Calculated properties

When near-interfacial Ag_i defect in an a-HfO2/a-InGaZn4O7 stack (3.7 Å into amorphous InGaZn4O7 from interface 2, bonded to 4 O at charge +5 and to 3 O + 3 Zn at charge +1) is calculated with HSE06 (remark: one site in one model; a metastable level; includes a wider rearrangement of the stack; the defect moves or rebonds away from this site; its depth differs with its charge), the E_t − E_v (+4/+1), a-InGaZn4O7 is 1.01 eV.